Simulation summary

scalar-relativistic LDA predicts that a free pair of neutral germanium and lead atoms (lowest state identified, atoms colliding head-on, vs. initial relative kinetic energy) (remark: not checked against measurements) has a distance of closest approach at 300 eV of 0.931 angstrom, a distance of closest approach at 1000 eV of 0.691 angstrom and a distance of closest approach at 3000 eV of 0.507 angstrom. LAK on r2SCAN geometries gives an O atom (bonded to 2 Ga and 2 Zn; 2.63 Å from the defect) at an O vacancy (charge +2; the missing O was bonded to 1 In, 1 Ga and 2 Zn; nearest metals Zn at 1.9 Å, Ga at 2.4 Å, Zn at 2.5 Å, In at 2.6 Å and Ga at 3.4 Å) in InGaZnO4 in the amorphous state (remark: such values missed their lab check; a learned potential made the glass; includes a lasting rearrangement of the glass) a C_Q (e²qQ/h) of ¹⁷O of 3.86 MHz. GGA-PBEsol gives the band of the Si-O stretch of OH bonded to Si (mixed with the motion of the slab's own bonds; 3 modes per cell) on amorphous SiO2 with 4.1 OH per nm² (1.5 nm² cell) (remark: one small patch, and a learned potential made the glass) a mean length of the bonds involved in the stretch of 1.636 angstrom. RPBE//rev-vdW-DF2 gives Ru(MeCp) adsorbed on Ru(0001) (remark: the same calculation in rev-vdW-DF2 missed its lab check) a formation energy E_f with respect to solid ruthenium and gaseous CH4 and H2 of 6.84 eV.